DFT results

HSE06 ΔSCF on r2SCAN+rVV10 geometries gives a surface Zn atom (bonded to 3 F and O, and to Cl of the adsorbate; 1.4 Å below the adsorbate-free surface's top heavy atom) beside intact adsorbed HfCl4 on fluorinated wurtzite-phase ZnO(10-10) carrying 11.9 F/nm² (coverage 0.75 per nm²) (remark: its lab check passed, but had no case like this; the surface is metastable, as it has a lower form; its calibration, in a metal, may not carry over; at best metastable, as a reacted form is lower; a bond of the surface opens) a binding energy E_b of the zinc 2p3/2 level with respect to the vacuum level of the surface without adsorbates (calibrated to one measured line) of 1028.60 eV.
B2GP-PLYP-D3(BJ)//ωB97X-D3(BJ) gives the gas-phase dissociation GaH2(hmds) → GaH(hmds) + H (hmds: bis(trimethylsilyl)amido) (remark: not checked against measurements) an energy required to break the bond at T = 0 K of 3.31 eV.
r2SCAN ΔSCF on r2SCAN+rVV10 geometries gives an O atom (in C4CoO4; bonded to C; O-C 1.16 Å; one of 6 alike) of reacted Co2(CO)8 (split into 2 × C4CoO4 (on Cu)) on bare Cu(111) surface (coverage 1.14 per nm²) (remark: its lab check passed, but had no case like this; other products may be lower) an E_B(O 1s) (E_F = 0, calibrated to one experimental line) of 531.86 eV.
transition-state theory with Eckart tunneling on r2SCAN-D4//ωB97X-D3(BJ) predicts that the gas-phase oxidative addition Cu(acac) + N2H4 → Cu(acac)(NH2)2 (acac: acetylacetonate) (remark: the same calculation in ωB97M-V missed its lab check on rates; spin-contaminated; may be far slower at low pressure; the pair may be trapped as a complex) has a log₁₀ of the rate coefficient in cm³ molecule⁻¹ s⁻¹ at 100 °C in the high-pressure limit of -10.4, a log₁₀ of the rate coefficient in cm³ molecule⁻¹ s⁻¹ at 200 °C in the high-pressure limit of -11.2, a log₁₀ of the rate coefficient in cm³ molecule⁻¹ s⁻¹ at 300 °C in the high-pressure limit of -11.6 and a log₁₀ of the rate coefficient in cm³ molecule⁻¹ s⁻¹ at 400 °C in the high-pressure limit of -11.9.
HSE06 on r2SCAN geometries predicts that an In atom (with a share of the trapped electrons; neighbours O at 2.22, 2.23 and 2.26 Å; nearest metal Zn at 2.87 Å; 4.03 Å from the defect) at an O vacancy holding one H (charge -1; as H on metal; the missing O was bonded to 4 Zn; nearest metals Zn at 1.7 Å, Zn at 1.8 Å, Zn at 2.3 Å, Zn at 3.2 Å and Zn at 3.4 Å) in amorphous In-Zn oxide (In:Zn = 1:2) (remark: such values missed their lab check, which had only other elements; a learned potential made the glass; it may ionize in a larger cell; metals trap two of the electrons, and in HSE06 such forms are almost never as stable as charge +1; includes a lasting rearrangement of the glass; the sign means little, as η is near 1) has a ¹¹⁵In C_Q of -251 MHz and a η_Q of 0.92.
LAK on r2SCAN geometries gives an O atom (bonded to 4 In at 2.13 to 2.25 Å) in amorphous In-Ga oxide (In:Ga = 2:1) (defect-free, quenched sample 5) (remark: such values missed their lab check; a learned potential made the glass) an electric quadrupole coupling constant C_Q of the O-17 nucleus of -1.69 MHz.
r2SCAN-D4/SMD//B3LYP-D4 gives the cleavage of the Zr–O bond by aqueous OH⁻ in the Zr(OH)3-OZr(OH)3 cluster model of ZrO2 (2 further explicit waters, etchant at 1 mol/L, hydrolysis) (remark: this method missed its lab check; the change with temperature is unreliable; the metal has fewer neighbors than in many solids, so may react far more easily than its film; the metal may hold too few waters; ωB97M-V's barriers on metals are below measured ones; forms with a further bridge, which can be much lower, were left out) a decadic logarithm of the Eyring–Polanyi rate per bond in s⁻¹ at 80 °C with etchant at 1 mol dm⁻³ of 6.5.
r2SCAN meta-GGA gives interstitial Fe in Ta3N5 (Cmcm) (remark: a lower state may be missing) a local magnetic moment on the Fe atom in charge state +3, within its PAW sphere of 3.83 Bohr magnetons, a local magnetic moment on the Fe atom in charge state +2, within its PAW sphere of 3.51 Bohr magnetons, a local magnetic moment on the Fe atom in charge state +1, within its PAW sphere of 3.08 Bohr magnetons and a local magnetic moment on the Fe atom in charge state 0, within its PAW sphere of 2.20 Bohr magnetons.
ωB97M-V//ωB97X-D3(BJ) predicts that the gas-phase oxygen transfer Rh(EtCp) + N2O → RhO(EtCp) + N2 (remark: this method missed its lab check on activation energies; a far lower saddle may exist) has an enthalpy of activation at 298 K (triplet pathway, from separated reactants) of -40.6 kJ/mol.
HSE06 hybrid DFT predicts that a substitutional Mg impurity neighboring a substitutional B impurity (Mg_C–B_C) in carbon (Fd-3m, No. 227) (charge 0, spin 1/2, about Cs symmetry, nucleus: Mg with 11 C at 1.87 to 2.59 Å and 1 B at 1.88 Å, part of the defect, 1.92 Å from the atom with the most spin) has a C_Q(²⁵Mg) of -27.4 MHz, a quadrupolar asymmetry parameter η_Q of 0.21, a Voronoi spin population of the atom of 0.058 electrons, a N_s↑ − N_s↓ in the atom's PAW sphere of -0.007 electrons, a l = 1 component of the spin population in the atom's PAW sphere of 0.032 electrons and a d-orbital spin population in the atom's PAW sphere of 0.020 electrons.
RPBE//rev-vdW-DF2 predicts that the reaction AlI3* → AlI2* + I* on Al-terminated NiAl(100) (remark: this method puts whole depositions too far uphill; an adsorbate has partly split) has a surface reaction energy ΔE, each adsorbate in its own cell of -0.39 eV.
HSE06 hybrid DFT predicts that a Zn-on-Ga substitution neighboring a Mg-on-Ga substitution (Zn_Ga–Mg_Ga) in β-gallium oxide (charge -1, spin 1/2, on the Ga site with 4 O at a mean 1.84 Å and the Ga site with 6 O at a mean 2.00 Å, about C1 symmetry, nucleus: Mg with 6 O at 2.01 to 2.14 Å, part of the defect, 2.07 Å from the atom with the most spin) (remark: the isotropic part lacks core polarization) has a smallest-magnitude principal value of the ²⁵Mg hyperfine tensor of 1.65 MHz, a principal value of A(²⁵Mg) with the second-largest magnitude of 2.47 MHz and a principal value of A(²⁵Mg) with the greatest magnitude of 2.47 MHz.
GGA-PBEsol gives orthorhombic Pca2₁ Hf0.5Zr0.5O2 (clamped to the polar phase's (011) plane at -1% biaxial strain, in its own lowest orientation, one quasi-random Hf16Zr16O64 cell) (remark: not checked against measurements) a min(a_pc, b_pc, c_pc) of 5.037 Å, a pseudocubic lattice parameter b_pc, with a_pc ≤ b_pc ≤ c_pc of 5.051 Å and a pseudocubic long-axis length of 5.190 Å.
transition-state theory with Eckart tunneling on r2SCAN-D4//ωB97X-D3(BJ) predicts that the gas-phase ligand exchange Rh(EtCp)(cod) + Al(CH3)3 → Rh(CH3)(cod) + Al(EtCp)(CH3)2 (cod: 1,5-cyclooctadiene) (remark: not checked against measurements) has a log₁₀ of the rate coefficient in cm³ molecule⁻¹ s⁻¹ at 100 °C in the high-pressure limit of -29.2, a log₁₀ of the rate coefficient in cm³ molecule⁻¹ s⁻¹ at 200 °C in the high-pressure limit of -24.7, a log₁₀ of the rate coefficient in cm³ molecule⁻¹ s⁻¹ at 300 °C in the high-pressure limit of -22.5 and a log₁₀ of the rate coefficient in cm³ molecule⁻¹ s⁻¹ at 400 °C in the high-pressure limit of -21.4.
r2SCAN meta-GGA predicts that a Sc-on-Ga substitution neighboring a Cd-on-Ga substitution (Sc_Ga–Cd_Ga) in α-gallium nitride (charge -1) has a net Bader charge of one nitrogen atom located 1.3 Å from the centre of the defect of -1.62 e, a net Bader charge of one nitrogen atom located 2.2 Å from the centre of the defect of -1.67 e, an average Bader charge of 2 N atoms 2.7 Å from the defect center of -1.59 e, a net Bader charge of one gallium atom located 2.8 Å from the centre of the defect of 1.61 e, an average Bader charge of 2 N atoms 3.2 Å from the defect center of -1.67 e and a net Bader charge of one gallium atom located 3.6 Å from the centre of the defect of 1.61 e.
r2SCAN meta-GGA gives Cd on In's site next to N on P's site in zinc-blende InP (F-43m) (charge -1) (remark: such values missed their lab check, which had only other elements; one k-point can split like atoms by about 0.3 eV) an In 3d core-electron binding energy shift ΔCEBE referenced to defect-free bulk (initial-state model, mean of 3 atoms at a distance of 2.8 Å from the defect centre) of -0.10 eV, a P 2p core-electron binding energy shift ΔCEBE referenced to defect-free bulk (initial-state model, mean of 3 atoms at a distance of 3.3 Å from the defect centre) of -0.51 eV, a P 2p core-electron binding energy shift ΔCEBE referenced to defect-free bulk (initial-state model, mean of 5 atoms at a distance of 4.2 Å from the defect centre) of -0.22 eV, an In 3d core-electron binding energy shift ΔCEBE referenced to defect-free bulk (initial-state model, mean of 5 atoms at a distance of 4.4 Å from the defect centre) of -0.34 eV and a P 2p core-electron binding energy shift ΔCEBE referenced to defect-free bulk (initial-state model, mean of 3 atoms at a distance of 5.0 Å from the defect centre) of -0.20 eV.